HSE06 on r2SCAN+rVV10 geometries predicts that non-polar orthorhombic (Pbcn) HfO2 with uncompensated vacancies on 6.25% of the O sites (no external stress, supercell composition Hf₃₂O₆₀) (remark: not checked against measurements) has an energy relative to the polar Pca21 phase of 42.5 meV per formula unit. r2SCAN meta-GGA gives P21/c ZrO₂ with 12.5% of the cations replaced by Ti (cell and ions relaxed to zero stress, single Zr₂₈Ti₄O₆₄ SQS cell) (remark: not checked against measurements) an energy relative to the polar Pca21 phase of -51.9 meV per formula unit. DFT (PBEsol) gives aluminum–germanium co-doped tetragonal Hf₀.₅Zr₀.₅O₂ (P42/nmc), on 6.25% and 3.12% of cation sites respectively, with 1.56% of O sites vacant as compensation (cell and ions relaxed to zero stress, single Zr₁₅Hf₁₄Al₂GeO₆₃ SQS cell) (remark: the same calculation in r2SCAN+rVV10 missed its lab check; the tetragonal cell is distorted, and is tetragonal only on average) an energy relative to the polar Pca21 phase of -16.8 meV per formula unit. DFT (PBEsol) gives (Y, Ta)-codoped t-Hf₀.₅Zr₀.₅O₂ (P42/nmc) with dopants on 12.5% and 12.5% of cation sites, respectively (cell and ions relaxed to zero stress, single Hf₁₂Zr₁₂Y₄Ta₄O₆₄ SQS cell) (remark: the same calculation in r2SCAN+rVV10 missed its lab check) an energy relative to the polar Pca21 phase of 5.5 meV per formula unit.